First-principles data

We ran r2SCAN meta-GGA on a neutral Al vacancy in Ti2WAl (P4/mmm) (32-atom cell) and found that its N(E) within ~0.4 eV of EF is 0.711 states/eV per atom.